With a search for hops corrected in HSE06 (with a learned potential, which alone relaxed some or all structures), we obtain for tetragonal CsPb2I5 (#140) (ion: I, by: vacancy, directions: 1) (remark: here with no correction for the supercell's size) a HSE06 migration energy for vacancy-mediated I diffusion along the most favorable pathway of 0.326 eV.